SiO₂(101) (α-cristobalite, 4.9 single silanols/nm²), band of the bend of CH bonded to two C and Hf (the 5th highest in wavenumber of 5 such; 2 modes per cell) at the reacting site after the step O-H* + Hf(MeCp)2Me(OMe) → O-Hf(MeCp)2(OMe)* + CH4, slab model with a cell area of 1.6 nm²; PBEsol (remark: such values missed their lab check in r2SCAN+rVV10; the product may have lower forms); harmonic freq. (intensity-weighted avg.): 781 cm⁻¹
wurtzite GaN (P6₃mc), nearest-neighbor Nᵢ–Nᵢ pair, charge +2, Cs symmetry, local vibrational mode: the 6th highest of 8 found about its light atoms, mostly of atoms other than the defect's N and N, in a phonon gap; r2SCAN (remark: its lab check passed, but had no case like this; the defect has a further local mode, which wasn't calculated); ω_harm: 492 cm⁻¹; harmonic wavenumber ν̃ with both of the defect's nitrogen-14 atoms replaced by nitrogen-15: 490 cm⁻¹
Ge(100)-(2×1) surface made up of H–Ge–Ge–OH dimers with all OH groups on one side of the row, band of the O-H stretch of hydrogen-bonded OH bonded to Ge (one mode per cell) at the reacting site after the step O-H* + Hf(NMe2)4 → O-Hf(NMe2)3* + HNMe2, slab model with a cell area of 1.3 nm²; rev-vdW-DF2 (remark: the product may have lower forms); harmonic vibrational wavenumber ν̃: 3065 cm⁻¹
gaseous GaF2Cl⁺, doublet, cation of: chlorodifluorogallium; ωB97X-D3(BJ); harmonic normal-mode frequency no. 1 of 6 counted from the lowest: 81 cm⁻¹; harmonic normal-mode frequency no. 2 of 6 counted from the lowest: 165 cm⁻¹; harmonic normal-mode frequency no. 3 of 6 counted from the lowest: 165 cm⁻¹; harmonic normal-mode frequency no. 4 of 6 counted from the lowest: 262 cm⁻¹; harmonic normal-mode frequency no. 5 of 6 counted from the lowest: 718 cm⁻¹; harmonic normal-mode frequency no. 6 of 6 counted from the lowest: 870 cm⁻¹